According to HSE06 hybrid DFT, the Ti_{Si}-Cl_{C} complex in 4H-carborundum [P63mc, #186] (4H polytype, charge +2, spin 1/2, on the quasi-cubic site of C and the quasi-cubic site of Si, about Cs symmetry, nucleus: Si with 3 C at 1.82 to 1.83 Å and 1 Cl at 2.28 Å, 3.9 Å from the atom with the most spin, mean of 2 alike) (remark: the isotropic part lacks core polarization) has an eigenvalue of A(²⁹Si) closest to zero of -6.16 MHz, a ²⁹Si principal hyperfine coupling constant (intermediate in magnitude) of -6.28 MHz and a largest-magnitude principal value of the ²⁹Si hyperfine tensor of -8.89 MHz.